Computed values

Calculations on a single Ag adatom on monolayer MoS2 (adsorption only, no surface reaction) with rev-vdW-DF2 (remark: the same calculation in r2SCAN+rVV10 missed its lab check) yield an atomic binding energy to the surface, referenced to the atom in vacuum (positive if bound) of 0.71 eV.

With rev-vdW-DF2, we obtain for a single Rh adatom on bare Si0.5Ge0.5(100), with buckled dimers (p(2×2)) (including any reaction with the surface) (remark: the same calculation in r2SCAN+rVV10 missed its lab check; an atom lies within the surface; it reacts with the surface, and a lower structure may well be missing) an atomic binding energy to the surface, referenced to the atom in vacuum (positive if bound) of 5.55 eV.

With rev-vdW-DF2, we obtain for a single W adatom on fluorinated α-Al2O3(0001), with 15.3 bridging F per nm² (unreacted with the surface) (remark: the same calculation in r2SCAN+rVV10 missed its lab check) an atomic binding energy to the surface, referenced to the atom in vacuum (positive if bound) of 0.15 eV.

Calculations on Pt/Al(111) (single adatom) (adsorption only, no surface reaction) with RPBE (remark: the same calculation in r2SCAN+rVV10 missed its lab check) yield an atomic binding energy to the surface, referenced to the atom in vacuum (positive if bound) of 5.63 eV.

With r2SCAN+rVV10, we obtain for an isolated Mo adatom on Cl-terminated Si(100)-(2×1) (one Cl per dimer atom) (surface reaction allowed) (remark: this method missed its lab check; an atom lies within the surface; it reacts with the surface, and a lower structure may well be missing) an atomic binding energy to the surface, referenced to the atom in vacuum (positive if bound) of 3.02 eV.

Calculations on Co/Mo(110) (single adatom) (adsorption only, no surface reaction) with r2SCAN+rVV10 (remark: this method missed its lab check) yield an atomic binding energy to the surface, referenced to the atom in vacuum (positive if bound) of 4.23 eV.

Calculations on a single Al adatom on monolayer 1T-PtSe2 (unreacted with the surface) with GGA-PBEsol (remark: the same calculation in r2SCAN+rVV10 missed its lab check) yield an atomic binding energy to the surface, referenced to the atom in vacuum (positive if bound) of 2.25 eV.

With r2SCAN+rVV10, we obtain for a single Ta adatom on 4H-SiC(0001), with one H on each top Si atom (surface reaction allowed) (remark: this method missed its lab check; it reacts with the surface, and a lower structure may well be missing) an atomic binding energy to the surface, referenced to the atom in vacuum (positive if bound) of 3.75 eV.

With GGA-PBEsol, we obtain for a single Ta atom adsorbed on graphene (adsorption only, no surface reaction) (remark: the same calculation in r2SCAN+rVV10 missed its lab check) an atomic binding energy to the surface, referenced to the atom in vacuum (positive if bound) of 2.20 eV.

Calculations on a single Ni adatom on monolayer WS2 (adsorption only, no surface reaction) with GGA-PBEsol (remark: the same calculation in r2SCAN+rVV10 missed its lab check) yield an atomic binding energy to the surface, referenced to the atom in vacuum (positive if bound) of 3.80 eV.

Calculations on Mn/W(110) (single adatom) (adsorption only, no surface reaction) with RPBE (remark: the same calculation in r2SCAN+rVV10 missed its lab check) yield an atomic binding energy to the surface, referenced to the atom in vacuum (positive if bound) of 3.05 eV.

With r2SCAN+rVV10, we obtain for one Cu atom adsorbed on clean p(2×2)-reconstructed Ge(100) with asymmetric dimers (adsorption only, no surface reaction) (remark: this method missed its lab check; an atom lies within the surface) an atomic binding energy to the surface, referenced to the atom in vacuum (positive if bound) of 3.04 eV.

Calculations on a single Mo adatom on TiN(111), with a full layer of NH in the places of the next N (unreacted with the surface) with GGA-PBEsol (remark: the same calculation in r2SCAN+rVV10 missed its lab check; rests on an intact structure that is metastable against reacting with the surface; an idealized termination) yield an atomic binding energy to the surface, referenced to the atom in vacuum (positive if bound) of 4.16 eV.

With r2SCAN+rVV10, we obtain for an isolated Ru adatom on the bare IrO2(110) surface (adsorption only, no surface reaction) (remark: this method missed its lab check; may include a change of the surface itself; the thin slab distorts) an atomic binding energy to the surface, referenced to the atom in vacuum (positive if bound) of 4.30 eV.

With GGA-PBEsol, we obtain for a single Ir adatom on monolayer 1T-SnS2 (including any reaction with the surface) (remark: the same calculation in r2SCAN+rVV10 missed its lab check; it reacts with the surface, and a lower structure may well be missing) an atomic binding energy to the surface, referenced to the atom in vacuum (positive if bound) of 6.77 eV.

With r2SCAN+rVV10, we obtain for Ni/Ti(0001) (single adatom) (adsorption only, no surface reaction) (remark: this method missed its lab check; the slab's magnetism may be an artefact) an atomic binding energy to the surface, referenced to the atom in vacuum (positive if bound) of 4.48 eV.